Computed values

Rb2NaBi (P63/mmc) by PET-MAD-S 1.6 (machine-learned potential) => single-crystal elastic constant C44 8.03 GPa, Poisson's ratio (Hill) 0.183, v_L (polycrystal) 2.454 km s⁻¹, transverse elastic wave velocity in the polycrystal 1.529 km s⁻¹, θ_D from the mean sound velocity 142.1 K
Hg3MgTe4 (R3m) by GAM => single-crystal elastic constant C44 10.08 GPa, Poisson's ratio (Hill) 0.311, v_L (polycrystal) 2.642 km s⁻¹, transverse elastic wave velocity in the polycrystal 1.383 km s⁻¹, θ_D from the mean sound velocity 136.4 K
HfNi5As (P4/mmm) by SevenNet-0 (machine-learned potential) => single-crystal elastic constant C44 62.47 GPa, Poisson's ratio (Hill) 0.377, v_L (polycrystal) 4.993 km s⁻¹, transverse elastic wave velocity in the polycrystal 2.219 km s⁻¹, θ_D from the mean sound velocity 315.8 K
Cs2SrCdSb2 (P-4m2) by PET-OMAD-S (machine-learned potential) => single-crystal elastic constant C44 6.71 GPa, Poisson's ratio (Hill) 0.283, v_L (polycrystal) 2.463 km s⁻¹, transverse elastic wave velocity in the polycrystal 1.355 km s⁻¹, θ_D from the mean sound velocity 131.8 K
InGa2BP4 (R3m) by PBEsol => single-crystal elastic constant C44 43.14 GPa, Poisson's ratio (Hill) 0.271, hardness (Vickers, empirical estimate) 7.143 GPa, v_L (polycrystal) 5.971 km s⁻¹, transverse elastic wave velocity in the polycrystal 3.349 km s⁻¹, θ_D from the mean sound velocity 414.8 K
Sr2CuH6 (P-3m1) by SevenNet-0 (machine-learned potential) => single-crystal elastic constant C44 14.83 GPa, Poisson's ratio (Hill) 0.318, v_L (polycrystal) 4.558 km s⁻¹, transverse elastic wave velocity in the polycrystal 2.355 km s⁻¹, θ_D from the mean sound velocity 342.5 K
SrSc4Ga5 (P4/mmm) by PET-OMAD-S (machine-learned potential) => single-crystal elastic constant C44 59.00 GPa, Poisson's ratio (Hill) 0.318
Ba2ZnMoO6 (Fm-3m) by PBEsol => single-crystal elastic constant C44 82.38 GPa
Cu12Si5 (R32) by PET-OMat-S (machine-learned potential) => single-crystal elastic constant C44 13.54 GPa, Poisson's ratio (Hill) 0.392, v_L (polycrystal) 4.911 km s⁻¹, transverse elastic wave velocity in the polycrystal 2.068 km s⁻¹, θ_D from the mean sound velocity 301.2 K
Ga3B3As4P2 (P3m1) by SevenNet-l3i5 (machine-learned potential) => single-crystal elastic constant C44 33.99 GPa, Poisson's ratio (Hill) 0.301, hardness (Vickers, empirical estimate) 5.754 GPa, v_L (polycrystal) 5.266 km s⁻¹, transverse elastic wave velocity in the polycrystal 2.809 km s⁻¹, θ_D from the mean sound velocity 361.4 K
MoPd4 (R-3m) by EAM (force field) => single-crystal elastic constant C44 30.44 GPa, Poisson's ratio (Hill) 0.392, v_L (polycrystal) 4.196 km s⁻¹, transverse elastic wave velocity in the polycrystal 1.770 km s⁻¹, θ_D from the mean sound velocity 240.1 K
CdHgSTe (P3m1) by PET-MAD-S 1.6 (machine-learned potential) => single-crystal elastic constant C44 10.45 GPa, Poisson's ratio (Hill) 0.372, v_L (polycrystal) 3.131 km s⁻¹, transverse elastic wave velocity in the polycrystal 1.415 km s⁻¹, θ_D from the mean sound velocity 152.4 K